First-principles data

formula & symmetry & case & functional & result & experimental value \\
\hline
Au & Fm-3m, cubic & As on a lattice site (AsAu), 1 out of 27 & r²SCAN & lattice constant a 4.130 Å; mean distance from the doped site to its 12 nearest neighbours 2.925 Å; change in volume per atom 0.464 % & - \\
fluorite-type Al2Pt & Fm-3m, cubic & - & r²SCAN & lattice constant a 5.904 Å; density 8.037 g/cm³; mean distance to the nearest neighbour 2.557 Å; shortest distance between two atoms 2.557 Å & a = 5.92 Å (cF12), density = 7.963 g/cm³ (X-ray) \\